Simulation summary

Bi$_{2}$Ba$_{8}$AsP [Amm2] | DFT (PBE) (remark: doubtful: the cell and its end members may not have kept one structure) | energy of mixing from Ba4BiAs and Ba4BiP in the Cmcm structure: 0.021 meV/atom